Calculated properties

Task: estimate the rev-vdW-DF2 result for the band of the symmetric C-H stretch of CH3 bonded to Si (one mode per cell) at the reacting site before the step Cl* + SiMe3* → SiMe3Cl (earlier: SiMe3Cl dissociates at its bond to Cl) on pristine Mo(110) (1.1 nm² cell) (remark: such values missed their lab check in r2SCAN+rVV10).
Answer: band position (harmonic approximation) 2912 cm-1

Q: What does PBEsol give for the band of the antisymmetric N-H stretch of weakly hydrogen-bonded NH2 bonded to Si (2 modes per cell) at the reacting site after the step N-H* + SiPh(OMe)3 → N-SiPh(OMe)2* + MeOH on β-Si3N4(0001) with surface densities of 6.0 nm⁻² for NH2 and 6.0 nm⁻² for NH (1.5 nm² cell) (remark: such values missed their lab check in r2SCAN+rVV10; the product may have lower forms)?
A: The intensity-weighted ⟨ν̃_harm⟩ is 3478 cm-1.

Q: What does PBEsol at r²SCAN's lattice give for the H–vacancy complex (H_i–v_Si) in 3C-silicon carbide (F-43m, #216) (3C polytype, charge -1, C3v symmetry, local vibrational mode: the 2nd highest of 2, a bend or wag of H across its bond to C, 2-fold degenerate)?
A: The harmonic wavenumber ν̃ is 977 cm-1.

Q: What does rev-vdW-DF2 give for the band of the bend of OH bonded to Si (mixed with the motion of the slab's own bonds; the 3rd highest in wavenumber of 3 such; one mode per cell) at the reacting site after the step O-H* + O-MoCl4* → (O)2MoCl3* + HCl (earlier: MoCl5 binds at O-H and loses Cl as HCl) on amorphous SiO2 with 4.1 OH per nm² (1.5 nm² cell) (remark: such values missed their lab check in r2SCAN+rVV10; one small patch, and a learned potential made the glass; another conformer than in r2SCAN+rVV10; the product may have lower forms)?
A: The band position (harmonic approximation) is 869 cm-1.

Q: What does r2SCAN give for the O–vacancy complex (O_i–v_Ge) in zinc blende Si0.5Ge0.5 (an ordered alloy, charge 0, C2v symmetry, local vibrational mode: the 4th highest of 5, mostly of atoms other than the defect's O)?
A: The harmonic wavenumber ν̃ is 422 cm-1.

Task: estimate the r²SCAN+rVV10 result for the band of the C-C stretch of CH bonded to two C and Ir (mixed with the bend of CH bonded to two C and Ir; the higher in wavenumber of 2 such; one mode per cell) at the reacting site before the step C5H5* + H* → CpH (earlier: CpH dissociates at a bond to H) on pristine Ir(111) (1.0 nm² cell) (remark: such values missed their lab check in r2SCAN+rVV10).
Answer: band position (harmonic approximation) 1324 cm-1

Q: What does r²SCAN+rVV10 give for the band of the O-H stretch of OH bonded to Hf (one mode per cell) at the reacting site before the step O-H* + TaCl5 → O-TaCl4* + HCl on hydroxylated m-HfO2(-111) (2.3 terminal OH and 2.3 μ-OH per nm²) (1.3 nm² cell) (remark: such values missed their lab check in r2SCAN+rVV10)?
A: The band position (harmonic approximation) is 3809 cm-1, the anharmonic frequency (Morse estimate) is 3623 cm-1 and the harmonic frequency of the deuterated isotopologue (D replacing H) is 2772 cm-1.

Q: What does PBEsol give for the band of the wag of CH2 bonded to two C (one mode per cell) at the reacting site after the step Ru(chd)(CO)3 → Ru(chd)(CO)2* + CO (chd = 1,3-cyclohexadiene) on hydroxylated α-Al2O3(0001), with 15.3 bridging OH per nm² (1.4 nm² cell) (remark: such values missed their lab check in r2SCAN+rVV10; the product may have lower forms)?
A: The band position (harmonic approximation) is 1285 cm-1.

Task: estimate the rev-vdW-DF2 result for the band of the symmetric C-H stretch of CH3 bonded to C (4 modes per cell) at the reacting site after the step Hf(NEtMe)4 → Hf(NEtMe)3* + NEtMe* on clean p(2×2)-reconstructed Ge(100) surface with asymmetric dimers (1.3 nm² cell) (remark: the product may have lower forms).
Answer: intensity-weighted ⟨ν̃_harm⟩ 2924 cm-1

Task: estimate the RPBE at r²SCAN's lattice result for the vacancy–B complex (v_N–B_Ga) in gallium nitride (GaN) (charge +1, C3v symmetry, local vibrational mode: the 3rd highest of 5, mostly of atoms other than the defect's B, 2-fold degenerate, in a phonon gap) (remark: its lab check passed, but had no case like this).
Answer: harmonic wavenumber ν̃ 471 cm-1

Task: estimate the RPBE at r²SCAN's lattice result for the Ge–C complex (Ge_Ga–C_O) in monoclinic gallium oxide (charge 0, at a 3-fold site of O and a 4-fold site of Ga, C1 symmetry, local vibrational mode: the 2nd highest of 2) (remark: its lab check passed, but had no case like this; may lie within the host's longitudinal optical band).
Answer: harmonic wavenumber ν̃ 847 cm-1

Q: What does PBEsol give for the band of the O-H stretch of weakly hydrogen-bonded OH bonded to Hf and two La (one mode per cell) at the reacting site before the step O-HfCl3* + H2O → O-HfCl2(OH)* + HCl (earlier: HfCl4 binds at O-H and loses Cl as HCl) on hydroxylated hexagonal La2O3(0001), with 10.0 OH per nm² (1.2 nm² cell) (remark: such values missed their lab check in r2SCAN+rVV10; one of several forms of this termination)?
A: The band position (harmonic approximation) is 3541 cm-1.

Task: estimate the r2SCAN result for the vacancy–B complex (v_Mg–B_Mg) in magnesium oxide (MgO) (charge -1, Cs symmetry, local vibrational mode: the highest of 4) (remark: its lab check passed, but had no case like this).
Answer: harmonic wavenumber ν̃ 1251 cm-1 and harmonic local-mode frequency with boron-10 substituted for the defect's boron-11 atom 1297 cm-1

Q: What does RPBE at r²SCAN's lattice give for the H–Be complex (H_i–Be_C) in diamond (carbon) (charge 0, Cs symmetry, local vibrational mode: the highest of 3, an asymmetric C-H-Be stretch) (remark: may depend on the cell's size and k-points)?
A: The harmonic wavenumber ν̃ is 2747 cm-1.

Q: What does rev-vdW-DF2 give for the band of the torsion of OH2 bonded to Al (mixed with the Al-O stretch of OH bonded to Al; one mode per cell) on AlN(0001), with OH on three in four of the top Al atoms and H2O on the rest (1.0 nm² cell) (remark: the slab has an unscreened polarization field)?
A: The band position (harmonic approximation) is 750 cm-1.

Task: estimate the rev-vdW-DF2 result for the band of the bend of CH bonded to two C and Ru (the 4th highest in wavenumber of 5 such; 4 modes per cell) at the reacting site after the step Si-H* + Ru(EtCp)(dmpd) → Si-Ru(EtCp)* + Hdmpd (dmpd = 2,4-dimethylpentadienyl) on H-passivated Si(100)-2×1 surface made up of H–Si–Si–H dimers (1.2 nm² cell) (remark: the product may have lower forms).
Answer: intensity-weighted ⟨ν̃_harm⟩ 845 cm-1

Q: What does PBEsol give for the band of the Pt-C stretch of CH bonded to two C and Pt (mixed with the skeletal bend at CH bonded to two C and Pt; one mode per cell) at the reacting site after the step Pt(MeCp)Me3 → C9H15Pt* + H* (Pt(MeCp)Me3 dissociates at a C-H bond of the ring's methyl) on Ru(0001), with a quarter layer of O in hcp hollows (2×2) (1.0 nm² cell) (remark: such values missed their lab check in r2SCAN+rVV10; the product may have lower forms)?
A: The band position (harmonic approximation) is 313 cm-1.

Task: estimate the r²SCAN+rVV10 result for the band of the bend of OH bonded to two Zn (the 3rd highest in wavenumber of 3 such; one mode per cell) at the reacting site before the step O-MoO2Cl* + H2O → O-MoO2(OH)* + HCl (earlier: MoO2Cl2 binds at O-H and loses Cl as HCl) on amorphous InGaZnO4 with a surface OH density of 6.9 nm⁻² (1.2 nm² cell) (remark: such values missed their lab check in r2SCAN+rVV10; one small patch, and a learned potential made the glass).
Answer: band position (harmonic approximation) 661 cm-1 and harmonic frequency of the deuterated isotopologue (D replacing H) 494 cm-1

Task: estimate the r²SCAN+rVV10 result for the band of the in-plane vibration of H bonded to three Rh (one mode per cell) at the reacting site before the step C5H5* + H* → CpH (earlier: CpH dissociates at a bond to H) on pristine Rh(111) (1.0 nm² cell) (remark: such values missed their lab check in r2SCAN+rVV10).
Answer: band position (harmonic approximation) 768 cm-1 and harmonic frequency of the deuterated isotopologue (D replacing H) 544 cm-1

Task: estimate the r²SCAN+rVV10 result for the band of the S-H stretch of hydrogen-bonded SH2 bonded to Zn (the higher in wavenumber of 2 such; one mode per cell) at the reacting site after the step S-H* + SiMe3(NMe2) → S-SiMe3* + HNMe2 on zinc-blende ZnS(110), with one H2S for each top Zn, a third of them split into SH and H (1.2 nm² cell) (remark: the product may have lower forms).
Answer: band position (harmonic approximation) 2072 cm-1 and harmonic frequency of the deuterated isotopologue (D replacing H) 1492 cm-1

Task: estimate the RPBE at r²SCAN's lattice result for Zr on In's site next to interstitial O in bixbyite In2O3 (Ia-3) (charge -1, C1 symmetry, local vibrational mode: the highest of 5) (remark: its lab check passed, but had no case like this).
Answer: vibrational wavenumber in the harmonic approximation using a cell with 80 sites and a single k point 739 cm-1

Q: What does r²SCAN+rVV10 give for the band of the antisymmetric Zr-F stretch of F bonded to three Zr (mixed with the Zr-F stretch of F bonded to two Zr; one mode per cell) on fluorinated monoclinic ZrO2(-111), with 18.0 F per nm² (1.3 nm² cell) (remark: such values missed their lab check in r2SCAN+rVV10)?
A: The band position (harmonic approximation) is 512 cm-1.

Q: What does PBEsol at r²SCAN's lattice give for the vacancy–N complex (v_P–N_P) in gallium phosphide (GaP) (charge +3, Cs symmetry, local vibrational mode: the highest of 3, mainly a stretch of Ga-N)?
A: The vibrational wavenumber in the harmonic approximation using a cell with 64 sites and a single k point is 553 cm-1.

Task: estimate the PBEsol result for the band of the antisymmetric N-C stretch of CH3 bonded to N (one mode per cell) at the reacting site after the step SiMe3(NMe2) → SiMe3* + NMe2* on bare InAs(110) (1.6 nm² cell) (remark: the product may have lower forms).
Answer: band position (harmonic approximation) 1200 cm-1

Task: estimate the PBEsol result for the band of the symmetric C-H stretch of CH2 bonded to C and Ru (2 modes per cell) at the reacting site after the step Ru(dmbd)(CO)3 → Ru(dmbd)(CO)2* + CO* (dmbd = 2,3-dimethylbutadiene) on pristine W(110) (1.1 nm² cell) (remark: such values missed their lab check in r2SCAN+rVV10; the product may have lower forms).
Answer: intensity-weighted ⟨ν̃_harm⟩ 3034 cm-1

Task: estimate the r²SCAN+rVV10 result for the band of the symmetric Si-C stretch of CH3 bonded to Si (one mode per cell) at the reacting site after the step SiMe3(NMe2) → SiMe3* + NMe2* on InP(110) (bare) (1.5 nm² cell) (remark: the product may have lower forms).
Answer: band position (harmonic approximation) 627 cm-1 and harmonic frequency of the deuterated isotopologue (D replacing H) 564 cm-1